Simulation summary

According to transition-state theory on r2SCAN+rVV10, the reaction Mo(CO)6 → Mo(CO)5* + CO* at a full inhibitor layer of acetic acid (bound by AcOH → C2H3O2* + ½ H2; 5.6 per nm²) on bare (100) face of TiN (1.78 nm² cell, gas at 10 Pa) (remark: not checked against measurements; with estimated vibrations) has a log10 A (s⁻¹), reaction from the adsorbed state, 250 °C of 10.6 and a decadic logarithm of the rate coefficient in s⁻¹ for reaction out of the adsorbed state at 250 °C of -4.6.

At the transition-state theory on r2SCAN+rVV10 level, the reaction Zr(NMe2)4 → Zr(NMe2)3* + NMe2* (Zr(NMe2)4 = tetrakis(dimethylamido)zirconium) at a full inhibitor layer of aniline (bound by aniline → C6H6N* + ½ H2; 2.7 per nm²) on bare W(110) (1.48 nm² cell, gas at 10 Pa) (remark: not checked against measurements; an unconfirmed saddle; with estimated vibrations) shows a log10 A (s⁻¹), reaction from the adsorbed state, 250 °C of 8.4 and a decadic logarithm of the rate coefficient in s⁻¹ for reaction out of the adsorbed state at 250 °C of -10.8.

At the transition-state theory on r2SCAN+rVV10 level, the reaction Ru(acac)2(CO)2 → Ru(acac)2(CO)* + CO (Ru(acac)2(CO)2 = bis(acetylacetonato)dicarbonylruthenium) on amorphous Si3N4 with 4.3 NH2 and 4.3 NH per nm² (2.33 nm² cell, gas at 10 Pa) (remark: this method missed its lab check on sticking probabilities; its edge-sharing tetrahedra may be unusually reactive; one patch of a glass that a learned potential made; the saddle may be that of another motion; the slab has a lower form; with estimated vibrations) shows a log10 A (s⁻¹), reaction from the adsorbed state, 250 °C of 11.0 and a decadic logarithm of the rate coefficient in s⁻¹ for reaction out of the adsorbed state at 250 °C of -8.4.

At the transition-state theory on r2SCAN+rVV10 level, the reaction O-H* + HfCp(NMe2)3 → O-Hf(C5H5)(NMe2)2* + HNMe2 (HfCp(NMe2)3 = (cyclopentadienyl)tris(dimethylamido)hafnium) at a full inhibitor layer of (dimethylamino)dimethyl(octyl)silane (bound by SiMe2(nOct)(NMe2) + H* → SiC10H23* + C2H7N; 2.8 per nm²) on amorphous SiO2 with 4.1 OH per nm² (1.45 nm² cell, gas at 10 Pa) (remark: not checked against measurements; from a constrained structure, not a true saddle; one patch of a glass that a learned potential made; the slab has a lower form; with estimated vibrations) shows a log10 A (s⁻¹), reaction from the adsorbed state, 250 °C of 10.2 and a decadic logarithm of the rate coefficient in s⁻¹ for reaction out of the adsorbed state at 250 °C of -36.5.

At the transition-state theory on r2SCAN+rVV10 level, the reaction O-H* + MoO2Cl2 → O-MoOCl2(OH)* on hydroxylated rutile-type SnO2(110) with 4.7 μ1-OH and 4.7 μ2-OH per nm² (1.29 nm² cell, gas at 10 Pa) (remark: this method missed its lab check on sticking probabilities; a lower path may exist; other bonds change too; sensitive to the slab's thickness; with estimated vibrations) shows a log10 A (s⁻¹), reaction from the adsorbed state, 250 °C of 12.7 and a decadic logarithm of the rate coefficient in s⁻¹ for reaction out of the adsorbed state at 250 °C of 7.9.

At the transition-state theory on r2SCAN+rVV10 level, the reaction [C5H14NSi]* + CoCp2 → C5H5* + [C5H14NSi]Co(C5H5)* (CoCp2 = bis(cyclopentadienyl)cobalt) at a full inhibitor layer of (dimethylamino)trimethylsilane (bound by SiMe3(NMe2) → SiC5H14N* + ½ H2; 1.9 per nm²) on bare Ru(0001) (1.57 nm² cell, gas at 10 Pa) (remark: not checked against measurements; from a constrained structure, not a true saddle; its electronic state is in doubt; with estimated vibrations) shows a log10 A (s⁻¹), reaction from the adsorbed state, 250 °C of 11.7 and a decadic logarithm of the rate coefficient in s⁻¹ for reaction out of the adsorbed state at 250 °C of -23.3.

At the transition-state theory on r2SCAN+rVV10 level, the reaction Ru(cymene)(chd·H)* + H2 → Ru(chd·H)(H2)* + cymene (with the co-reactant's H-H bond parted) on non-crystalline TiO2 (OH coverage 4.1 nm⁻²) carrying the adduct of O-H* + Ru(cymene)(chd) → O-Ru(cymene)(chd·H)* (1.46 nm² cell, gas at 10 Pa) (remark: not checked against measurements; a lower path may exist; an approximate top, which may be no true saddle; one patch of a glass that a learned potential made; with estimated vibrations) shows a log10 A (s⁻¹), reaction from the adsorbed state, 250 °C of 11.4 and a decadic logarithm of the rate coefficient in s⁻¹ for reaction out of the adsorbed state at 250 °C of -4.7.

According to transition-state theory on r2SCAN+rVV10, the reaction Hf(NMe2)4 → HfC8H24N4(H)* (in which the surface's O-H bond parts, with what it took from the surface in brackets; Hf(NMe2)4 = tetrakis(dimethylamido)hafnium) at a full inhibitor layer of HCOOH (bound by HCOOH + OH* → CHO2* + H2O; 6.7 per nm²), less one molecule per cell, on a-HfO2 (6.7 OH/nm²) (1.19 nm² cell, gas at 10 Pa) (remark: not checked against measurements; an unconfirmed saddle; one patch of a glass that a learned potential made; with estimated vibrations) has a log10 A (s⁻¹), reaction from the adsorbed state, 250 °C of 14.6 and a decadic logarithm of the rate coefficient in s⁻¹ for reaction out of the adsorbed state at 250 °C of 4.6.

At the transition-state theory on r2SCAN+rVV10 level, the reaction Si-H* + HfCl4 → Si-HfCl3* + HCl on NH2/H-terminated Si(100)-(2×1) (one of each per dimer, all NH2 on the same side of the dimer row) (1.18 nm² cell, gas at 10 Pa) (remark: this method missed its lab check on sticking probabilities; with estimated vibrations) shows a log10 A (s⁻¹), reaction from the adsorbed state, 250 °C of 14.5 and a decadic logarithm of the rate coefficient in s⁻¹ for reaction out of the adsorbed state at 250 °C of -7.0.

According to transition-state theory on r2SCAN+rVV10, the reaction CoCp2 → Co(C5H5)* + C5H5* (CoCp2 = bis(cyclopentadienyl)cobalt) at a full inhibitor layer of acetic acid (bound by AcOH → C2H3O2* + ½ H2; 6.8 per nm²), less one molecule per cell, on bare cobalt(0001) (1.47 nm² cell, gas at 10 Pa) (remark: not checked against measurements; a structure isn't fully relaxed; from a constrained structure, not a true saddle; its electronic state is in doubt; the inhibitors move aside, over an unknown barrier; with estimated vibrations) has a log10 A (s⁻¹), reaction from the adsorbed state, 250 °C of 11.2 and a decadic logarithm of the rate coefficient in s⁻¹ for reaction out of the adsorbed state at 250 °C of -26.7.

According to transition-state theory on r2SCAN+rVV10, the reaction [C4H9S]* + Ru(EtCp)2 → EtCp* + [C4H9S]Ru(EtCp) (Ru(EtCp)2 = bis(ethylcyclopentadienyl)ruthenium) at a full inhibitor layer of butanethiol (bound by BuSH → C4H9S* + ½ H2; 6.5 per nm²) on bare (110) face of NiAl (0.92 nm² cell, gas at 10 Pa) (remark: not checked against measurements; a surface atom is drawn up, over an unknown barrier; an inhibitor lifts off the surface, over an unknown barrier; crowded by its periodic images; from a constrained structure, not a true saddle; with estimated vibrations) has a log10 A (s⁻¹), reaction from the adsorbed state, 250 °C of 14.0 and a decadic logarithm of the rate coefficient in s⁻¹ for reaction out of the adsorbed state at 250 °C of -37.4.

At the transition-state theory on r2SCAN+rVV10 level, the reaction [C6H5N]H* + Ru(EtCp)2 → [C6H5N]Ru(EtCp)* + EtCpH (Ru(EtCp)2 = bis(ethylcyclopentadienyl)ruthenium) at a full inhibitor layer of aniline (bound by aniline → C6H6N* + ½ H2; 3.9 per nm²) on 0.50 ML O/Mo(110) in the (2×1) phase (3-fold hollow sites) (1.82 nm² cell, gas at 10 Pa) (remark: not checked against measurements; from a constrained structure, not a true saddle; with estimated vibrations) shows a log10 A (s⁻¹), reaction from the adsorbed state, 250 °C of 13.5 and a decadic logarithm of the rate coefficient in s⁻¹ for reaction out of the adsorbed state at 250 °C of -42.8.

According to transition-state theory on r2SCAN+rVV10, the reaction [C6H5N]H* + AlEt3 → [C6H5N]AlEt2* + C2H6 (AlEt3 = triethylaluminium) at a full inhibitor layer of aniline (bound by aniline → C6H6N* + ½ H2; 5.4 per nm²) on bare Cu(111) (1.48 nm² cell, gas at 10 Pa) (remark: not checked against measurements; a lower path may exist; from a constrained structure, not a true saddle; with estimated vibrations) has a log10 A (s⁻¹), reaction from the adsorbed state, 250 °C of 11.7 and a decadic logarithm of the rate coefficient in s⁻¹ for reaction out of the adsorbed state at 250 °C of -35.5.

According to transition-state theory on r2SCAN+rVV10, the reaction Hf(OiPr)4 → Hf(OiPr)3* + OiPr* (Hf(OiPr)4 = tetraisopropoxohafnium) on bare TaN(100), cubic phase, distorted (1.54 nm² cell, gas at 10 Pa) (remark: this method missed its lab check on sticking probabilities; a structure isn't fully relaxed; the ideal slab's distortion is peculiar to this cell; with estimated vibrations) has a log10 A (s⁻¹), reaction from the adsorbed state, 250 °C of 12.5 and a decadic logarithm of the rate coefficient in s⁻¹ for reaction out of the adsorbed state at 250 °C of -4.4.

According to transition-state theory on r2SCAN+rVV10, the reaction [C5H5N]* + Ru(tmm)(CO)3 → [C5H5N]Ru(tmm)(CO)2* + CO (Ru(tmm)(CO)3 = tricarbonyl(trimethylenemethane)ruthenium) at a full inhibitor layer of pyridine (bound by pyridine → C5H4N* + H*; 2.0 per nm²) on amorphous MoO3 with 4.1 OH per nm² (a model of molybdenum's native oxide) (1.46 nm² cell, gas at 10 Pa) (remark: not checked against measurements; a structure isn't fully relaxed; from a constrained structure, not a true saddle; one patch of a glass that a learned potential made; with estimated vibrations) has a log10 A (s⁻¹), reaction from the adsorbed state, 250 °C of 13.2 and a decadic logarithm of the rate coefficient in s⁻¹ for reaction out of the adsorbed state at 250 °C of -9.5.

At the transition-state theory on r2SCAN+rVV10 level, the reaction Hf(NMe2)4 → C8H23HfN4* + H* (by C-H scission; Hf(NMe2)4 = tetrakis(dimethylamido)hafnium) at a full inhibitor layer of butylphosphonic acid (bound by BuPO3H2 → PC4H10O3* + ½ H2; 4.8 per nm²), less one molecule per cell, on bare Pt(111) (1.67 nm² cell, gas at 10 Pa) (remark: not checked against measurements; the reference layer relaxed to a lower form; with estimated vibrations) shows a log10 A (s⁻¹), reaction from the adsorbed state, 250 °C of 13.1 and a decadic logarithm of the rate coefficient in s⁻¹ for reaction out of the adsorbed state at 250 °C of -4.7.